{"formula": "tetragonal NbOF₂", "sg": "P4/mmm", "xc": "PET-OMat-S (machine-learned potential)", "volume [Å³ per atom]": 17.0}
{"formula": "Ga3Al5P7As", "sg": "R3m", "case": "+1.5% biaxial strain in the (0001) plane, other dimensions held", "xc": "MACE-MPA-0 (machine-learned potential)", "energy relative to the unstrained cell [meV/atom]": 6.238, "mean in-plane stress, positive in tension [GPa]": 3.066}
{"formula": "orthorhombic Ta₂S₅", "sg": "Cmmm", "xc": "DFT-LDA", "density of states within about 0.2 eV of the Fermi level [states/eV per atom]": 0.571}
{"formula": "Nd2FeCoO6", "sg": "P4/mmm", "xc": "DFT (PBEsol)", "magnetic moment [μB per atom]": 1.04}